Calculated properties

At the TASK level, aluminum titanium niobium nitride (AlTi$_{2}$NbN$_{4}$) (R3m) (at the lattice parameters of CrTi$_{2}$NbN$_{4}$) shows a DOS near E$_{F}$ (about ±0.2 eV) of 0.291 states/eV per atom.

According to HSEsol, SrZnIn3 (I4mm) has a DOS near E$_{F}$ (about ±0.2 eV) of 0.214 states/eV per atom.

At the HSE06 hybrid DFT level, platinum palladium silicide (Pt$_{2}$Pd$_{3}$Si$_{4}$) (P3m1) (at the lattice parameters of Pt$_{2}$Ni$_{3}$Si$_{4}$) (remark: doubtful: it relaxed to a cell whose proportions differ from the given one's by over 8%) shows a DOS near E$_{F}$ (about ±0.2 eV) of 0.296 states/eV per atom.

At the BEEF-vdW level, Ni5Ge (C2/m) (+2% biaxial strain in the (100) plane) shows a DOS near E$_{F}$ (about ±0.2 eV) of 1.271 states/eV per atom, a spin polarization near E$_{F}$ of -34.20 % and a maximum site-projected spin moment of 0.236 μ_B.

According to N12, intermetallic Ag$_{3}$Cu$_{3}$Al (R3m) has a DOS near E$_{F}$ (about ±0.2 eV) of 0.264 states/eV per atom.

According to r2SCAN meta-GGA, lanthanum gallium silicide (LaGa$_{2}$Si$_{2}$) (P$\bar{3}$m1) has a DOS near E$_{F}$ (about ±0.2 eV) of 0.367 states/eV per atom.

According to AM05, ZnGa3 (P4/mmm) (+1.5% uniaxial strain along [110]) has a DOS near E$_{F}$ (about ±0.2 eV) of 0.400 states/eV per atom and a ⟨v$_{F}$⟩ of 11.83 10⁵ m/s.

According to r2SCAN meta-GGA, intermetallic Ti$_{3}$Co$_{5}$Al$_{2}$ (P4/mmm) ((001) in-plane biaxial strain of +2.4%) has a DOS near E$_{F}$ (about ±0.2 eV) of 0.391 states/eV per atom, a spin polarization near E$_{F}$ of 85.70 % and a maximum site-projected spin moment of 1.274 μ_B.

At the r2SCAN meta-GGA level, intermetallic Sr$_{2}$AgGa (R3m) shows a DOS near E$_{F}$ (about ±0.2 eV) of 0.727 states/eV per atom and a ⟨v$_{F}$⟩ of 3.819 10⁵ m/s.

According to HSE06 hybrid DFT, Mo3Co2Cu3 (R32) (remark: doubtful: a missing or small moment may come from starting with too little spin, or none) has a DOS near E$_{F}$ (about ±0.2 eV) of 0.655 states/eV per atom.

According to DFT (PBEsol), A15 V$_{3}$Au (Pm$\bar{3}$n) (uniaxial [110] strain of +2%, laterally clamped) has a DOS near E$_{F}$ (about ±0.2 eV) of 1.775 states/eV per atom, an energy relative to the unstrained structure of 5.013 meV/atom and a uniaxial stress σ (positive in tension) of 5.693 GPa.

According to PBEsol+SOC, Ru2CoCu5 (P3m1) has a DOS near E$_{F}$ (about ±0.2 eV) of 0.914 states/eV per atom, a maximum site-projected spin moment of 1.307 μ_B and a max. abs. orbital moment on a single atom of 0.075 μ_B.